DFT (r2SCAN) predicts that Nb2Ir2GaBi [I-42d] (remark: doubtful) has a hole effective mass (harmonic mean over directions) of 0.533 m_0. DFT (r2SCAN) predicts that CaLa2SiO6 [R-3] has a hole effective mass (harmonic mean over directions) of 1.495 m_0, a VRH shear modulus G of 62.69 GPa, a Young's modulus (Voigt–Reuss–Hill average) of 166.1 GPa, a C11 of 259.7 GPa and a C12 of 108.0 GPa. DFT (LDA) predicts that VS2H [R3m] (+1% uniaxial strain along [1-100]) has a hole effective mass (harmonic mean over directions) of 2.106 m_0. DFT (LDA) gives SnSSe [P63mc] a hole effective mass (harmonic mean over directions) of 0.614 m_0. r2SCAN+D3(BJ) gives alpha-arsenic telluride (+2% uniaxial strain along [001]) (remark: doubtful) a hole effective mass (harmonic mean over directions) of 0.168 m_0. In experiments on unstrained As2Te3 (C2/m), the hole mass is 0.5 m_e. DFT-PBEsol predicts that monoclinic silver aluminum gallium selenide Ag4AlGa3Se8 [C2, #5] (on the lattice of Ag4AlGa3S8) (remark: doubtful: the cells may differ in a second way, such as a distortion that only some of them made, so their differences needn't come from the stated change) has a hole effective mass (harmonic mean over directions) of 0.437 m_0. MS0 predicts that monoclinic silica (SiO2) [P2_1, #4] (remark: doubtful) has a hole effective mass (harmonic mean over directions) of 2.657 m_0. DFT (r2SCAN) gives HBr phase III [Cmc21] (+2.4% biaxial strain in the (001) plane, other dimensions held) a hole effective mass (harmonic mean over directions) of 1.315 m_0. DFT-PBEsol predicts that rhombohedral magnesium zirconium tin oxide Mg2ZrSnO6 [R3, #146] (remark: doubtful) has a hole effective mass (harmonic mean over directions) of 2.839 m_0. HSE12s gives triclinic C9H6FNO3Se [P-1, #2] (remark: doubtful) a hole effective mass (harmonic mean over directions) of 3.247 m_0. DFT (LDA) gives monoclinic C16F8I2 [P2_1/c, #14] a hole effective mass (harmonic mean over directions) of 4.963 m_0. AK13 predicts that magnesium metasilicate ilmenite (-4.5% uniaxial strain along [1-100], other dimensions held) has a hole effective mass (harmonic mean over directions) of 1.647 m_0. hybrid DFT (HSE06) gives tetragonal silver aluminum tin selenide AgAlSnSe4 [I-4, #82] (remark: doubtful) a hole effective mass (harmonic mean over directions) of 0.404 m_0. DFT (r2SCAN) gives orthorhombic magnesium molybdenum nitride Mg3MoN4 [Pmn2_1, #31] (-0.75% biaxial strain in the (010) plane) (remark: doubtful) a hole effective mass (harmonic mean over directions) of 1.674 m_0. SOGGA gives trigonal ZrSn4S7Se3 [P3m1, #156] a hole effective mass (harmonic mean over directions) of 0.314 m_0. HLE16 predicts that trigonal MgZn3Se3Te [P3m1, #156] has a hole effective mass (harmonic mean over directions) of 0.458 m_0.